Calculated properties

Formula & Space group & System & Theory & Remark & log10 of the vacancy-to-host-atom ratio at which half of the oxygen is trapped at 100 °C & log10 of the vacancy-to-host-atom ratio at which half of the oxygen is trapped at 400 °C & log10 of the vacancy-to-host-atom ratio at which half of the oxygen is trapped at 800 °C \\
\hline
IrSi & Pnma & O trapped at a vacancy of Ir & r²SCAN & not checked against measurements & -32.1 & -17.7 & -11.1 \\
TiAlN2 & I41/amd & O trapped at a vacancy of N & r²SCAN+rVV10 on rescaled r²SCAN geometries & not checked against measurements & -87.9 & -48.8 & -30.7 \\
Ti2AlC & P6_3/mmc, #194 & V_Ti–O complex & r²SCAN+rVV10 on rescaled r²SCAN geometries & not checked against measurements; the lone vacancy reconstructs, with one Al atom moved from its own site to a site of Ti & -9.7 & -5.7 & -3.8 \\
Ta (tantalum) & Im-3m, #229 & O–vacancy complex & PBEsol on rescaled r²SCAN geometries & not checked against measurements & -14.2 & -8.0 & -5.1 \\